Relaxed structures from a DFT study of the reaction Zr-O-H* + SiMe3(NMe2) → Zr-O-SiMe3* + HNMe2 (next cycle's ligand exchange; following O-H* + ZrCl4 → O-ZrCl3* + HCl and then O-ZrCl3* + H2O → O-ZrCl2(OH)* + HCl and then O-ZrCl2(OH)* + H2O → O-ZrCl(OH)2* + HCl and then O-ZrCl(OH)2* + H2O → O-Zr(OH)3* + HCl; the grafted Zr is bonded to one O and one OH of the surface) on α-cristobalite SiO2(101) with 4.9 single silanols per nm²

They can include metastable forms, forms that only their symmetry keeps from distorting, and reference structures, such as a clean host or a free molecule. Many lattices were held, and may come from another functional. Learned potentials proposed many of the starting structures, and made any amorphous part.

A slab (5 C, 33 H, 1 N, 67 O, 33 Si and 1 Zr atoms), relaxed in r2SCAN+rVV10 with the first 40 atoms held:
140
Lattice="12.8567 0 0 -2.0524 12.6918 0 0 0 27.5" pbc="T T F"
H 7.08 2.814 6
H 3.353 5.987 6
H -0.375 9.16 6
H 8.755 12.333 6
H 1.73 0.184 6.474
H 10.859 3.357 6.474
H 7.132 6.53 6.474
H 3.405 9.703 6.474
O 5.86 1.102 7.332
O 2.133 4.275 7.332
O 11.262 7.448 7.332
O 7.535 10.621 7.332
Si 6.589 2.542 7.355
Si 2.862 5.715 7.355
Si -0.866 8.888 7.355
Si 8.264 12.061 7.355
Si 2.254 0.294 7.843
O 9.266 0.518 7.774
Si 11.383 3.467 7.843
O 5.539 3.691 7.774
Si 7.656 6.64 7.843
O 1.812 6.864 7.774
Si 3.929 9.813 7.843
O 10.942 10.037 7.774
O 0 2.816 7.898
O 9.129 5.989 7.898
O 5.402 9.162 7.898
O 1.675 12.335 7.898
Si 5.232 0.017 8.345
O 2.383 1.84 8.29
Si 1.505 3.19 8.345
O 11.512 5.013 8.29
Si 10.634 6.363 8.345
O 7.785 8.186 8.29
Si 6.907 9.536 8.345
O 4.058 11.358 8.29
O 7.806 2.577 8.414
O 4.078 5.75 8.414
O 0.351 8.923 8.414
O 9.48 12.096 8.414
Si 9.109 1.721 8.849
Si 1.65 8.062 8.849
Si 10.78 11.239 8.849
O 10.408 2.678 8.866
Si 5.376 4.892 8.854
O 6.68 5.848 8.865
O 2.952 9.02 8.868
O -0.773 12.193 8.867
O 5.245 0.673 9.821
O 1.55 3.838 9.82
O 10.645 7.01 9.825
O 6.91 10.156 9.838
O 8.951 1.131 10.347
O 5.18 4.312 10.349
O 1.447 7.446 10.328
O 10.573 10.664 10.343
O 0.129 2.15 11.225
O 1.795 11.678 11.236
Si 4.592 0.423 11.274
Si 0.898 3.576 11.266
O 9.203 5.371 11.271
Si 9.999 6.78 11.284
O 5.476 8.524 11.334
Si 6.29 9.919 11.306
O -0.141 4.768 11.599
O 8.998 7.994 11.645
O 3.574 1.61 11.659
O 5.289 11.145 11.666
Si 1.962 7.647 11.848
Si 9.468 1.38 11.863
Si 5.689 4.51 11.875
Si -1.74 10.86 11.855
O -0.276 10.204 12.02
O 10.928 0.75 12.13
O 7.159 3.869 12.071
O 3.425 7.01 12.071
O 9.578 2.948 12.209
O 2.106 9.216 12.194
O -1.594 12.423 12.241
O 5.824 6.073 12.256
Si 1.264 10.592 12.324
O 5.79 0.466 12.371
Si 12.484 1.109 12.367
O 2.047 3.603 12.4
Si 8.687 4.29 12.366
O 11.184 6.775 12.387
Si 4.952 7.424 12.418
O 7.469 9.963 12.411
Si -0.363 5.898 12.737
Si 5.077 12.343 12.721
O 8.407 0.622 12.831
Si 3.367 2.751 12.805
O 4.658 3.729 12.847
O 0.913 6.892 12.829
Si 8.805 9.125 12.795
O 10.083 10.113 12.846
O -0.138 1.788 13.832
O 1.512 11.19 13.789
O 8.813 4.892 13.867
O 5.207 7.962 13.918
H 0.774 1.759 14.165
O 3.012 2.11 14.244
H 9.702 5.091 14.187
O -0.68 5.187 14.17
O 4.746 11.727 14.218
H -0.389 4.273 14.278
O 8.649 8.488 14.276
H 7.839 7.988 14.437
H 4.65 8.608 14.407
H 5.253 10.967 14.543
H 3.673 1.6 14.769
H 0.049 8.519 14.831
H -0.927 9.99 14.961
H 11.147 8.408 15.103
C -0.8 8.974 15.348
Zr 2.63 11.332 15.403
H 1.154 6.476 15.581
O 3.963 9.757 15.577
O 4.842 0.628 15.693
H 5.631 1.177 15.694
H 2.142 7.76 16.282
H 3.843 9.162 16.323
H 11.166 6.039 16.538
C 1.466 6.933 16.523
N -0.548 9.028 16.794
O 1.455 10.746 16.768
H 0.691 10.065 16.869
H 2.038 6.183 17.079
H -1.718 10.749 17.095
H 10.245 9.231 17.305
Si 0.017 7.525 17.535
C 11.213 9.723 17.473
C 11.514 6.248 17.554
H 11.868 5.303 17.979
H 10.657 6.576 18.15
H -1.453 9.773 18.547
C 0.559 7.946 19.27
H 1.25 8.794 19.269
H 1.076 7.092 19.718
H -0.28 8.195 19.926

A slab (5 C, 33 H, 1 N, 67 O, 33 Si and 1 Zr atoms), relaxed in r2SCAN+rVV10 with the first 40 atoms held:
140
Lattice="12.8567 0 0 -2.0524 12.6918 0 0 0 27.5" pbc="T T F"
H 7.08 2.814 6
H 3.353 5.987 6
H -0.375 9.16 6
H 8.755 12.333 6
H 1.73 0.184 6.474
H 10.859 3.357 6.474
H 7.132 6.53 6.474
H 3.405 9.703 6.474
O 5.86 1.102 7.332
O 2.133 4.275 7.332
O 11.262 7.448 7.332
O 7.535 10.621 7.332
Si 6.589 2.542 7.355
Si 2.862 5.715 7.355
Si -0.866 8.888 7.355
Si 8.264 12.061 7.355
Si 2.254 0.294 7.843
O 9.266 0.518 7.774
Si 11.383 3.467 7.843
O 5.539 3.691 7.774
Si 7.656 6.64 7.843
O 1.812 6.864 7.774
Si 3.929 9.813 7.843
O 10.942 10.037 7.774
O 0 2.816 7.898
O 9.129 5.989 7.898
O 5.402 9.162 7.898
O 1.675 12.335 7.898
Si 5.232 0.017 8.345
O 2.383 1.84 8.29
Si 1.505 3.19 8.345
O 11.512 5.013 8.29
Si 10.634 6.363 8.345
O 7.785 8.186 8.29
Si 6.907 9.536 8.345
O 4.058 11.358 8.29
O 7.806 2.577 8.414
O 4.078 5.75 8.414
O 0.351 8.923 8.414
O 9.48 12.096 8.414
Si 1.647 8.063 8.848
Si 9.107 1.719 8.855
O 10.408 2.675 8.868
Si 5.378 4.896 8.86
O 6.685 5.845 8.865
O 2.954 9.017 8.868
Si 10.781 11.239 8.85
O -0.774 12.195 8.865
O 5.235 0.662 9.826
O 1.536 3.837 9.821
O 10.636 6.997 9.831
O 6.974 10.164 9.826
O 1.414 7.462 10.328
O 10.586 10.659 10.343
O 8.932 1.138 10.358
O 5.18 4.37 10.377
O 0.062 2.186 11.23
O 5.512 8.472 11.208
Si 4.574 0.423 11.277
Si 0.86 3.597 11.259
O 9.211 5.35 11.298
Si 9.99 6.772 11.29
Si 6.301 9.882 11.256
O 1.736 11.704 11.264
O 5.266 11.098 11.546
O -0.154 4.809 11.589
O 8.979 7.984 11.638
O 3.595 1.645 11.651
Si 1.923 7.684 11.847
Si 9.411 1.351 11.893
Si 5.649 4.573 11.918
Si 11.09 10.882 11.867
O 3.393 7.047 12.037
O 7.116 3.937 12.142
O -0.311 10.235 12.096
O 10.885 0.76 12.168
O 2.066 9.249 12.196
O -1.631 12.454 12.219
O 9.478 2.911 12.284
O 5.788 0.418 12.362
Si 12.443 1.132 12.372
O 2.007 3.607 12.396
Si 8.661 4.301 12.41
O 5.765 6.127 12.359
O 11.169 6.794 12.397
Si 4.907 7.502 12.372
O 7.424 9.923 12.417
Si 1.233 10.627 12.382
Si -0.376 5.921 12.748
Si 5.045 12.233 12.661
O 8.367 0.522 12.834
Si 3.336 2.772 12.796
O 0.898 6.918 12.844
Si 8.788 9.116 12.79
O 10.023 10.153 12.835
O 4.608 3.774 12.864
O -0.152 1.798 13.839
O 5.076 8.301 13.768
O 1.514 11.228 13.838
O 8.829 4.931 13.899
H 0.769 1.772 14.145
H 5.097 10.514 14.076
O 4.731 11.418 14.082
O 2.988 2.112 14.228
H 9.734 5.086 14.204
O -0.701 5.188 14.167
H -0.37 4.289 14.28
O 8.686 8.466 14.268
H 8.081 7.726 14.381
H 4.308 8.582 14.352
H 3.688 1.563 14.667
H 5.753 1.257 15.003
O 5.032 0.688 15.283
O 3.299 9.38 15.306
Zr 2.709 11.376 15.428
H 2.592 8.754 15.503
H 7.803 0.774 15.608
H 6.267 11.285 16.113
H 5.463 9.714 16.335
H 7.365 2.258 16.462
C 7.808 1.265 16.584
C 5.714 10.663 16.817
O 1.336 11.296 16.802
H 8.858 1.413 16.855
H 0.383 11.328 16.885
N 4.468 11.342 17.255
H 4.588 1.171 17.712
H 6.36 10.447 17.676
Si 6.908 0.292 17.907
H 3.592 9.52 17.866
C 3.854 10.487 18.303
C 5.344 1.105 18.496
H 2.945 10.949 18.685
H 5.584 2.124 18.819
H 4.558 10.312 19.127
H 6.945 12.298 19.109
C 8.057 0.096 19.372
H 4.913 0.587 19.357
H 8.31 1.092 19.75
H 5.551 12.236 20.2

A slab (3 C, 26 H, 67 O, 33 Si and 1 Zr atoms), relaxed in r2SCAN+rVV10 with the first 40 atoms held:
130
Lattice="12.8567 0 0 -2.0524 12.6918 0 0 0 27.5" pbc="T T F"
H 7.08 2.814 6
H 3.353 5.987 6
H -0.375 9.16 6
H 8.755 12.333 6
H 1.73 0.184 6.474
H 10.859 3.357 6.474
H 7.132 6.53 6.474
H 3.405 9.703 6.474
O 5.86 1.102 7.332
O 2.133 4.275 7.332
O 11.262 7.448 7.332
O 7.535 10.621 7.332
Si 6.589 2.542 7.355
Si 2.862 5.715 7.355
Si -0.866 8.888 7.355
Si 8.264 12.061 7.355
Si 2.254 0.294 7.843
O 9.266 0.518 7.774
Si 11.383 3.467 7.843
O 5.539 3.691 7.774
Si 7.656 6.64 7.843
O 1.812 6.864 7.774
Si 3.929 9.813 7.843
O 10.942 10.037 7.774
O 0 2.816 7.898
O 9.129 5.989 7.898
O 5.402 9.162 7.898
O 1.675 12.335 7.898
Si 5.232 0.017 8.345
O 2.383 1.84 8.29
Si 1.505 3.19 8.345
O 11.512 5.013 8.29
Si 10.634 6.363 8.345
O 7.785 8.186 8.29
Si 6.907 9.536 8.345
O 4.058 11.358 8.29
O 7.806 2.577 8.414
O 4.078 5.75 8.414
O 0.351 8.923 8.414
O 9.48 12.096 8.414
Si 1.649 8.062 8.848
Si 10.779 11.239 8.848
Si 9.107 1.72 8.85
O 10.408 2.675 8.866
Si 5.377 4.892 8.854
O 6.68 5.848 8.865
O 2.952 9.019 8.868
O -0.773 12.192 8.866
O 5.26 0.681 9.818
O 1.548 3.833 9.823
O 10.647 7.005 9.827
O 6.924 10.149 9.841
O 8.932 1.132 10.348
O 1.434 7.449 10.326
O 10.565 10.666 10.341
O 5.183 4.315 10.35
O 0.112 2.147 11.218
O 1.807 11.653 11.17
Si 4.599 0.4 11.261
Si 0.895 3.565 11.269
O 9.227 5.345 11.272
Si 10.013 6.761 11.29
O 5.505 8.487 11.317
Si 6.312 9.887 11.308
O -0.13 4.763 11.617
O 3.573 1.573 11.664
O 9.005 7.967 11.658
O 5.294 11.1 11.67
Si 1.958 7.639 11.844
Si 9.453 1.358 11.866
Si 5.69 4.499 11.879
Si -1.743 10.862 11.85
O 3.425 7.003 12.038
O -0.275 10.209 11.996
O 10.915 0.724 12.105
O 7.163 3.867 12.074
O 9.565 2.92 12.239
O 2.105 9.21 12.194
O -1.596 12.425 12.236
O 5.815 6.057 12.286
Si 1.268 10.591 12.274
O 5.783 0.412 12.374
Si 12.465 1.103 12.356
O 2.05 3.57 12.399
Si 8.693 4.278 12.374
O 11.198 6.767 12.389
Si 4.946 7.413 12.408
O 7.482 9.931 12.422
Si 5.074 12.296 12.721
O 8.399 0.582 12.831
Si 3.37 2.722 12.803
O 4.661 3.699 12.838
Si -0.353 5.891 12.76
O 0.926 6.883 12.835
Si 8.828 9.103 12.806
O 10.091 10.109 12.846
O 1.525 11.247 13.718
O -0.184 1.79 13.82
O 8.819 4.902 13.867
O 5.166 7.984 13.901
H 0.696 1.695 14.212
H 9.71 5.076 14.197
O -0.683 5.179 14.186
O 4.74 11.653 14.215
O 3.031 2.091 14.25
H -0.373 4.273 14.304
O 8.709 8.477 14.293
H 8.001 7.842 14.445
H 4.564 8.583 14.391
H -0.34 9.019 14.524
H 5.279 10.905 14.51
H 3.703 1.593 14.767
H -0.952 12.005 14.88
Zr 2.595 11.323 15.352
H 11.179 8.53 15.555
C -0.624 8.832 15.566
O 3.797 9.689 15.59
O 4.863 0.591 15.705
H 10.461 11.566 15.793
H 5.618 1.158 15.877
H -0.035 7.983 15.926
C -1.328 11.786 15.885
H 3.537 9.035 16.246
H -1.218 12.69 16.493
Si -0.384 10.353 16.613
O 1.227 10.774 16.596
H 10.936 9.726 18.446
C -0.872 10.03 18.379
H -0.266 9.228 18.811
H -0.74 10.921 18.999

A slab (3 C, 26 H, 67 O, 33 Si and 1 Zr atoms), relaxed in r2SCAN+rVV10 with the first 40 atoms held:
130
Lattice="12.8567 0 0 -2.0524 12.6918 0 0 0 27.5" pbc="T T F"
H 7.08 2.814 6
H 3.353 5.987 6
H -0.375 9.16 6
H 8.755 12.333 6
H 1.73 0.184 6.474
H 10.859 3.357 6.474
H 7.132 6.53 6.474
H 3.405 9.703 6.474
O 5.86 1.102 7.332
O 2.133 4.275 7.332
O 11.262 7.448 7.332
O 7.535 10.621 7.332
Si 6.589 2.542 7.355
Si 2.862 5.715 7.355
Si -0.866 8.888 7.355
Si 8.264 12.061 7.355
Si 2.254 0.294 7.843
O 9.266 0.518 7.774
Si 11.383 3.467 7.843
O 5.539 3.691 7.774
Si 7.656 6.64 7.843
O 1.812 6.864 7.774
Si 3.929 9.813 7.843
O 10.942 10.037 7.774
O 0 2.816 7.898
O 9.129 5.989 7.898
O 5.402 9.162 7.898
O 1.675 12.335 7.898
Si 5.232 0.017 8.345
O 2.383 1.84 8.29
Si 1.505 3.19 8.345
O 11.512 5.013 8.29
Si 10.634 6.363 8.345
O 7.785 8.186 8.29
Si 6.907 9.536 8.345
O 4.058 11.358 8.29
O 7.806 2.577 8.414
O 4.078 5.75 8.414
O 0.351 8.923 8.414
O 9.48 12.096 8.414
Si 9.108 1.72 8.85
Si 1.649 8.062 8.848
Si 10.779 11.239 8.849
O 10.408 2.676 8.866
Si 5.377 4.892 8.854
O 6.68 5.848 8.866
O 2.952 9.02 8.868
O -0.772 12.192 8.866
O 5.257 0.678 9.82
O 1.547 3.833 9.823
O 10.644 7.004 9.828
O 6.923 10.153 9.839
O 8.937 1.13 10.347
O 5.181 4.314 10.349
O 1.441 7.448 10.327
O 10.566 10.668 10.343
O 0.117 2.143 11.219
O 1.8 11.658 11.182
Si 4.595 0.403 11.263
Si 0.894 3.565 11.269
O 9.224 5.35 11.281
Si 10.012 6.764 11.293
O 5.504 8.493 11.315
Si 6.307 9.894 11.304
O -0.135 4.759 11.616
O 3.574 1.581 11.664
O 9.005 7.973 11.66
O 5.289 11.107 11.664
Si 1.96 7.639 11.846
Si 9.456 1.359 11.865
Si 5.691 4.5 11.877
Si -1.745 10.86 11.854
O -0.277 10.206 12.003
O 10.918 0.727 12.113
O 7.162 3.863 12.07
O 3.429 7.008 12.051
O 9.566 2.922 12.234
O 2.104 9.211 12.196
O -1.597 12.421 12.245
O 5.82 6.059 12.278
Si 1.264 10.589 12.283
O 5.78 0.418 12.377
Si 12.469 1.103 12.36
O 2.049 3.574 12.399
Si 8.691 4.276 12.376
O 11.198 6.768 12.391
Si 4.953 7.416 12.408
O 7.478 9.941 12.416
Si 5.072 12.302 12.719
O 8.398 0.585 12.829
Si 3.37 2.729 12.803
O 4.661 3.707 12.839
Si -0.354 5.889 12.76
O 0.927 6.88 12.833
Si 8.819 9.11 12.807
O 10.09 10.106 12.849
O 1.518 11.237 13.731
O -0.174 1.791 13.823
O 8.807 4.885 13.874
O 5.19 7.988 13.899
H 0.716 1.719 14.198
O 3.029 2.095 14.249
H 9.691 5.093 14.202
O -0.677 5.178 14.186
O 4.74 11.657 14.212
H -0.385 4.264 14.293
O 8.676 8.489 14.293
H 4.586 8.583 14.394
H 7.891 7.955 14.462
H 5.283 10.912 14.508
H -0.257 8.947 14.581
H 3.699 1.595 14.765
H -1.039 11.872 14.961
Zr 2.603 11.321 15.355
C -0.494 8.735 15.63
O 3.813 9.687 15.583
O 4.874 0.589 15.7
H 11.333 8.362 15.65
H 5.64 1.153 15.827
H 10.425 11.328 15.894
H 0.161 7.925 15.964
C -1.382 11.629 15.973
H 3.561 9.04 16.249
O 1.256 10.779 16.623
H -1.333 12.543 16.573
Si -0.328 10.265 16.68
C -0.749 9.909 18.458
H 11.068 9.586 18.561
H -0.112 9.113 18.857
H -0.607 10.795 19.083

A slab (3 C, 26 H, 67 O, 33 Si and 1 Zr atoms), relaxed in r2SCAN+rVV10 with the first 40 atoms held:
130
Lattice="12.8567 0 0 -2.0524 12.6918 0 0 0 27.5" pbc="T T F"
H 7.08 2.814 6
H 3.353 5.987 6
H -0.375 9.16 6
H 8.755 12.333 6
H 1.73 0.184 6.474
H 10.859 3.357 6.474
H 7.132 6.53 6.474
H 3.405 9.703 6.474
O 5.86 1.102 7.332
O 2.133 4.275 7.332
O 11.262 7.448 7.332
O 7.535 10.621 7.332
Si 6.589 2.542 7.355
Si 2.862 5.715 7.355
Si -0.866 8.888 7.355
Si 8.264 12.061 7.355
Si 2.254 0.294 7.843
O 9.266 0.518 7.774
Si 11.383 3.467 7.843
O 5.539 3.691 7.774
Si 7.656 6.64 7.843
O 1.812 6.864 7.774
Si 3.929 9.813 7.843
O 10.942 10.037 7.774
O 0 2.816 7.898
O 9.129 5.989 7.898
O 5.402 9.162 7.898
O 1.675 12.335 7.898
Si 5.232 0.017 8.345
O 2.383 1.84 8.29
Si 1.505 3.19 8.345
O 11.512 5.013 8.29
Si 10.634 6.363 8.345
O 7.785 8.186 8.29
Si 6.907 9.536 8.345
O 4.058 11.358 8.29
O 7.806 2.577 8.414
O 4.078 5.75 8.414
O 0.351 8.923 8.414
O 9.48 12.096 8.414
Si 9.106 1.719 8.849
Si 1.651 8.064 8.843
Si 10.779 11.237 8.848
O 10.408 2.675 8.867
Si 5.378 4.892 8.854
O 6.68 5.849 8.865
O 2.953 9.022 8.868
O -0.774 12.192 8.866
O 5.271 0.687 9.815
O 1.507 3.829 9.832
O 10.642 7.014 9.822
O 6.934 10.163 9.834
O 8.925 1.118 10.34
O 1.46 7.445 10.321
O 10.579 10.637 10.333
O 5.191 4.313 10.351
O 1.802 11.682 11.171
Si 4.614 0.417 11.26
O 0.143 2.151 11.301
Si 0.91 3.576 11.312
O 9.282 5.331 11.292
Si 10.035 6.763 11.294
O 5.551 8.486 11.312
Si 6.336 9.896 11.304
O 3.604 1.598 11.666
O -0.112 4.766 11.712
O 9.003 7.946 11.678
O 5.303 11.092 11.673
Si 9.477 1.328 11.849
Si 2.014 7.666 11.823
Si -1.715 10.834 11.838
Si 5.73 4.494 11.87
O 7.203 3.855 12.037
O 3.472 7.015 12.03
O -0.243 10.181 11.985
O 10.931 0.668 12.054
O 2.172 9.241 12.144
O 9.605 2.889 12.216
O -1.568 12.397 12.204
O 5.863 6.052 12.273
Si 1.292 10.593 12.26
O 5.8 0.413 12.372
Si 12.469 1.058 12.379
O 2.107 3.605 12.395
Si 8.734 4.244 12.365
O 11.243 6.809 12.365
Si 4.998 7.408 12.399
O 7.513 9.951 12.409
Si 5.09 12.296 12.718
O 8.421 0.569 12.829
Si 3.41 2.744 12.809
O 4.715 3.704 12.849
Si -0.303 5.959 12.785
O 0.976 6.951 12.834
Si 8.842 9.103 12.808
O 10.131 10.074 12.843
O 1.546 11.218 13.72
O 12.576 1.631 13.886
O 8.844 4.83 13.874
O 5.228 7.972 13.896
H 0.599 1.81 14.243
H 9.733 4.922 14.236
O 4.752 11.659 14.216
O 3.069 2.114 14.255
O -0.561 5.306 14.252
O 8.687 8.503 14.305
H 4.628 8.578 14.381
H 7.9 7.972 14.468
H 5.302 10.922 14.52
H -0.153 8.739 14.652
H 3.731 1.603 14.765
H -0.972 11.783 14.832
H -0.443 5.902 14.998
Zr 2.622 11.3 15.349
O 3.852 9.681 15.58
O 4.888 0.558 15.729
H 11.355 8.267 15.688
C -0.463 8.617 15.695
H 10.459 11.212 15.697
H 5.662 1.114 15.844
C -1.362 11.539 15.826
H 0.169 7.847 16.155
H 3.617 9.027 16.247
H -1.371 12.463 16.414
Si -0.324 10.228 16.638
O 1.262 10.721 16.598
C -0.811 9.979 18.417
H 11.005 9.649 18.497
H -0.183 9.225 18.901
H -0.711 10.91 18.983

A slab (3 C, 26 H, 67 O, 33 Si and 1 Zr atoms), relaxed in r2SCAN+rVV10 with the first 40 atoms held:
130
Lattice="12.8567 0 0 -2.0524 12.6918 0 0 0 27.5" pbc="T T F"
H 7.08 2.814 6
H 3.353 5.987 6
H -0.375 9.16 6
H 8.755 12.333 6
H 1.73 0.184 6.474
H 10.859 3.357 6.474
H 7.132 6.53 6.474
H 3.405 9.703 6.474
O 5.86 1.102 7.332
O 2.133 4.275 7.332
O 11.262 7.448 7.332
O 7.535 10.621 7.332
Si 6.589 2.542 7.355
Si 2.862 5.715 7.355
Si -0.866 8.888 7.355
Si 8.264 12.061 7.355
Si 2.254 0.294 7.843
O 9.266 0.518 7.774
Si 11.383 3.467 7.843
O 5.539 3.691 7.774
Si 7.656 6.64 7.843
O 1.812 6.864 7.774
Si 3.929 9.813 7.843
O 10.942 10.037 7.774
O 0 2.816 7.898
O 9.129 5.989 7.898
O 5.402 9.162 7.898
O 1.675 12.335 7.898
Si 5.232 0.017 8.345
O 2.383 1.84 8.29
Si 1.505 3.19 8.345
O 11.512 5.013 8.29
Si 10.634 6.363 8.345
O 7.785 8.186 8.29
Si 6.907 9.536 8.345
O 4.058 11.358 8.29
O 7.806 2.577 8.414
O 4.078 5.75 8.414
O 0.351 8.923 8.414
O 9.48 12.096 8.414
Si 9.104 1.72 8.846
Si 1.65 8.062 8.849
Si 10.78 11.24 8.849
O 10.409 2.672 8.867
Si 5.379 4.892 8.853
O 6.68 5.85 8.865
O 2.953 9.02 8.868
O -0.773 12.193 8.867
O 5.262 0.68 9.82
O 1.551 3.815 9.832
O 10.646 7.006 9.828
O 6.935 10.155 9.836
O 8.894 1.128 10.335
O 5.194 4.314 10.349
O 1.445 7.45 10.329
O 10.575 10.671 10.346
O 1.795 11.67 11.179
Si 4.601 0.41 11.264
O 0.1 2.166 11.26
Si 0.913 3.569 11.291
O 9.254 5.336 11.286
Si 10.024 6.761 11.296
O 5.513 8.488 11.3
Si 6.314 9.889 11.297
O -0.097 4.784 11.626
O 5.292 11.099 11.648
O 3.59 1.591 11.67
O 9.007 7.961 11.669
Si 9.448 1.339 11.84
Si 1.971 7.652 11.846
Si 5.711 4.503 11.874
Si -1.742 10.863 11.86
O 10.906 0.677 12.013
O -0.272 10.217 12.019
O 7.183 3.866 12.067
O 3.438 7.015 12.052
O 9.581 2.896 12.224
O 2.118 9.226 12.182
O 5.837 6.064 12.271
Si 1.274 10.601 12.283
O -1.605 12.424 12.264
O 5.788 0.406 12.379
Si 12.432 1.091 12.352
O 2.068 3.569 12.421
Si 8.716 4.258 12.376
O 11.214 6.781 12.391
Si 4.966 7.417 12.399
O 7.48 9.936 12.415
Si 5.08 12.288 12.709
O 8.406 0.57 12.826
Si 3.396 2.731 12.823
O 4.681 3.719 12.837
Si -0.334 5.911 12.766
O 0.939 6.911 12.848
Si 8.821 9.105 12.808
O 10.091 10.103 12.85
O 1.545 11.243 13.731
O 12.559 1.774 13.825
O 8.844 4.856 13.877
O 5.206 8.002 13.886
H 9.733 5.051 14.201
O -0.668 5.202 14.193
O 4.763 11.623 14.199
O 3.12 2.101 14.277
H -0.309 4.317 14.334
O 8.679 8.494 14.299
H 4.586 8.571 14.39
H 0.284 1.337 14.459
H 7.908 7.94 14.465
H 5.306 10.869 14.472
H -0.36 9.099 14.625
H 3.817 1.623 14.773
H -0.837 12.122 14.814
Zr 2.64 11.329 15.351
H 11.073 8.789 15.61
O 3.807 9.671 15.595
O 4.979 0.583 15.705
C -0.71 9.001 15.658
H 5.771 1.118 15.792
H 10.562 11.894 15.802
C -1.208 12.018 15.84
H -0.216 8.128 16.097
H 3.54 9.021 16.253
H 1.077 0.245 16.391
Si -0.371 10.547 16.638
O 1.262 10.852 16.62
C -0.909 10.361 18.409
H 10.87 10.184 18.476
H -0.404 9.517 18.888
H -0.678 11.261 18.986

A slab (3 C, 26 H, 67 O, 33 Si and 1 Zr atoms), relaxed in r2SCAN+rVV10 with the first 40 atoms held:
130
Lattice="12.8567 0 0 -2.0524 12.6918 0 0 0 27.5" pbc="T T F"
H 7.08 2.814 6
H 3.353 5.987 6
H -0.375 9.16 6
H 8.755 12.333 6
H 1.73 0.184 6.474
H 10.859 3.357 6.474
H 7.132 6.53 6.474
H 3.405 9.703 6.474
O 5.86 1.102 7.332
O 2.133 4.275 7.332
O 11.262 7.448 7.332
O 7.535 10.621 7.332
Si 6.589 2.542 7.355
Si 2.862 5.715 7.355
Si -0.866 8.888 7.355
Si 8.264 12.061 7.355
Si 2.254 0.294 7.843
O 9.266 0.518 7.774
Si 11.383 3.467 7.843
O 5.539 3.691 7.774
Si 7.656 6.64 7.843
O 1.812 6.864 7.774
Si 3.929 9.813 7.843
O 10.942 10.037 7.774
O 0 2.816 7.898
O 9.129 5.989 7.898
O 5.402 9.162 7.898
O 1.675 12.335 7.898
Si 5.232 0.017 8.345
O 2.383 1.84 8.29
Si 1.505 3.19 8.345
O 11.512 5.013 8.29
Si 10.634 6.363 8.345
O 7.785 8.186 8.29
Si 6.907 9.536 8.345
O 4.058 11.358 8.29
O 7.806 2.577 8.414
O 4.078 5.75 8.414
O 0.351 8.923 8.414
O 9.48 12.096 8.414
Si 9.108 1.721 8.847
Si 1.649 8.063 8.849
O 10.409 2.676 8.867
Si 5.378 4.893 8.854
O 6.681 5.848 8.866
O 2.952 9.02 8.868
Si 10.78 11.239 8.85
O -0.772 12.192 8.867
O 5.248 0.662 9.828
O 1.544 3.832 9.824
O 10.645 7.008 9.825
O 6.929 10.154 9.837
O 8.93 1.131 10.343
O 5.187 4.317 10.35
O 1.441 7.455 10.33
O 10.57 10.67 10.346
O 0.113 2.155 11.233
O 1.775 11.68 11.244
Si 4.588 0.415 11.278
Si 0.892 3.576 11.273
O 9.213 5.365 11.279
Si 10.003 6.778 11.287
O 5.481 8.512 11.309
Si 6.298 9.904 11.297
O -0.138 4.774 11.611
O 8.999 7.992 11.642
O 5.291 11.13 11.64
O 3.586 1.614 11.661
Si 9.455 1.37 11.856
Si 5.693 4.52 11.877
Si 1.954 7.652 11.852
Si -1.753 10.864 11.862
O -0.291 10.204 12.031
O 10.913 0.73 12.098
O 7.161 3.878 12.083
O 3.42 7.017 12.062
O 9.569 2.933 12.217
O 2.098 9.223 12.203
O 5.823 6.082 12.264
Si 1.246 10.592 12.33
O -1.602 12.427 12.251
O 5.78 0.427 12.387
Si 12.461 1.106 12.364
O 2.044 3.594 12.405
Si 8.693 4.287 12.376
O 11.187 6.781 12.387
Si 4.945 7.431 12.406
O 7.458 9.945 12.42
Si 5.08 12.314 12.705
O 8.398 0.605 12.827
Si 3.372 2.757 12.804
O 4.657 3.742 12.843
Si -0.364 5.904 12.753
O 0.914 6.896 12.835
Si 8.805 9.115 12.801
O 10.067 10.121 12.851
O -0.205 1.784 13.833
O 1.488 11.199 13.8
O 8.828 4.886 13.876
O 5.192 8.006 13.894
H 9.719 5.082 14.194
O -0.702 5.196 14.179
O 4.774 11.646 14.197
H 0.652 1.64 14.261
O 3.058 2.117 14.252
H -0.366 4.302 14.314
O 8.666 8.473 14.277
H 7.889 7.929 14.443
H 4.582 8.586 14.401
H 5.307 10.882 14.463
H 3.764 1.63 14.736
Zr 2.673 11.382 15.348
H -1.105 11.991 15.416
O 4.989 0.669 15.549
H 5.773 1.223 15.564
O 3.824 9.705 15.573
H 1.704 0.732 16.14
H 3.581 9.092 16.276
C -0.919 12.514 16.361
H 0.165 0.125 16.77
O 1.484 11.068 16.831
H -1.042 9.285 16.96
Si 0.034 11.434 17.548
C -0.87 9.844 17.885
H 11.01 10.032 18.342
H -0.303 9.202 18.566
H 3.005 0.582 18.913
C 0.393 12.358 19.124
H -0.528 12.642 19.643
H 0.99 11.751 19.811
